Task: estimate the r2SCAN+rVV10 result for XeIF₇(001) covered by Cu(100).
Answer: shortest distance across 1.92 Å and interface dipole -2.27 eV

Q: What does r2SCAN+rVV10 give for P-3m1 Sb2Te(0001) on Pbam Ca2SnO4(010)?
A: The shortest distance across is 2.13 Å and the interface dipole is 1.77 eV.

Q: What does r2SCAN+rVV10 give for RuS₂(100) covered by YAg(100)?
A: The shortest distance across is 2.56 Å and the interface dipole is -1.07 eV.

Q: What does r2SCAN+rVV10 give for NiSb(0001) covered by NiSi₂(111)?
A: The shortest distance across is 2.36 Å and the contact potential is 0.277 eV.

Task: estimate the r2SCAN+rVV10 result for tetragonal ZrO₂(101) covered by ZrGe₂(010), coincidence cell 3.
Answer: shortest distance across 1.98 Å and interface dipole 0.0487 eV

Q: What does r2SCAN+rVV10 give for Im-3m Nb(110) on Imma NiFe2O4(100) [spinel (110)]?
A: The shortest distance across is 2.07 Å and the interface dipole is -0.595 eV.

Q: What does r2SCAN+rVV10 give for GaPO₄(0001) covered by FeNi₃(111)?
A: The shortest distance across is 1.92 Å and the interface dipole is -1.06 eV.

Task: estimate the r2SCAN+rVV10 result for Sn₂S₃(101) covered by Ir(110).
Answer: shortest distance across 2.22 Å and interface dipole 0.673 eV

Q: What does r2SCAN+rVV10 give for Bi₄Si₃O₁₂(110) covered by TaN(101̄0) (P6̄m2)?
A: The shortest distance across is 1.88 Å and the interface dipole is 1.36 eV.

Q: What does r2SCAN+rVV10 give for cubic CdS(110) covered by Hf₃Al₃C₅(0001)?
A: The shortest distance across is 2.30 Å and the interface dipole is -1.88 eV.

Task: estimate the r2SCAN+rVV10 result for CuAlSe₂(101) covered by BaNbO₃(110).
Answer: shortest distance across 1.76 Å and interface dipole -1.52 eV

Task: estimate the r2SCAN+rVV10 result for Bi₂Te₂Se(0001) covered by Ir(111).
Answer: shortest distance across 2.56 Å and interface dipole 1.03 eV